DFT results

- GeV4Se4S4 (F-43m, No. 216): r²SCAN net spin moment 0.0 μB per atom